DFT results

Calculations on a (110) slab of Zr6C3O2 (C2/m) (9.4 Å film) with MACE-MPA-0 (machine-learned potential) yield a surface energy of 2.1 J/m².

With BEEF-vdW, we obtain for a (11-20) slab of MgLa2HfO6 (R-3) (5.7 Å film) (remark: doubtful: it includes the strain energy of another functional's geometry) a surface energy of 1.1 J/m².